Calculated properties

Co<sub>2</sub>As<sub>2</sub>O<sub>5</sub> (P-1, no. 2) was studied in r2SCAN+U, where its bulk modulus B<sub>0</sub> equals 47 GPa. ZrMoN (P4/nmm, no. 129) was studied in DFT (r2SCAN), where its bulk modulus B<sub>0</sub> equals 257 GPa. HfTaC<sub>2</sub> (R-3m, no. 166) was studied in DFT (r2SCAN), where its bulk modulus B<sub>0</sub> equals 292 GPa. GaAlSb2 (P-4m2) was studied in r2SCAN+rVV10, where its bulk modulus B<sub>0</sub> equals 57 GPa.